| Formula | Symmetry | experimental value | Functional | Remark | K0 [GPa] |
|---|---|---|---|---|---|
| rocksalt NaCl | Fm-3m | bulk modulus 24 GPa (NaCl structure, 298 K, adiabatic) | TPSS | - | 21 |
| ordered In0.2Ga0.8P | R3m | - | PBEsol | - | 80 |
| Cd5S2Se2Te | I-4m2 | - | SevenNet-0 (machine-learned potential) | - | 44 |
| Ag3Li2Cd | P-3m1 | - | PBEsol | - | 66 |
| ordered Ga0.5In0.5N | P3m1 | - | SevenNet-0+D3(BJ) (machine-learned potential) | - | 153 |
| Na2LiTlTe3 | P4/mmm | - | MACE-MPA-0 (machine-learned potential) | - | 24 |
| TiIrSi2 | P2_1/m | - | PET-OMat-S (machine-learned potential) | - | 165 |
| IrNiSi2 | Pmm2 | - | MACE-MPA-0 (machine-learned potential) | - | 179 |
| Pt5Cu3Al2 | C2/m | - | SevenNet-l3i5 (machine-learned potential) | - | 186 |
| TaNbAsP | Imm2 | - | MACE-MPA-0 (machine-learned potential) | - | 200 |
| Li2Ga2Se3S | Cm | - | PET-OMAD-S (machine-learned potential) | - | 37 |
| Mn2FeCo2Ni7 | Pm | - | MEAM (force field) | - | 185 |
| Zr3CN2 | I4/mmm | - | PET-MAD-S 1.6 (machine-learned potential) | - | 213 |
| ZnSnBr6 | R3 | - | PBE+D3 | - | 18 |
| HfZrGe2O8 | C222 | - | SevenNet-0 (machine-learned potential) | - | 166 |
| ordered CdSe0.25S0.75 | P-43m | - | SevenNet-0 (machine-learned potential) | - | 48 |
| ordered Sr0.5Ca0.5F2 | P4/mmm | - | PBEsol | - | 79 |
| ordered TaAs0.75P0.25 | C2 | - | PBE | - | 183 |
| B3C6PN2 | P1 | - | PET-OMAD-S (machine-learned potential) | - | 323 |
| AlInGa6P4As4 | P1 | - | GFN1-xTB (tight binding) | - | 66 |
| α-Fe | - | bulk modulus 173 GPa (α, bcc, single crystal, 298 K, derived from measured single-crystal elastic constants) | r2SCAN | doubtful | 176 |
| Rh2Cu3Al5 | Cm | - | MACE-MPA-0 (machine-learned potential) | - | 130 |
| ordered InP0.8As0.2 | R3m | - | PET-OMat-S (machine-learned potential) | - | 56 |
| Cu4In3AlO8 | P2/m | - | SevenNet-0 (machine-learned potential) | - | 132 |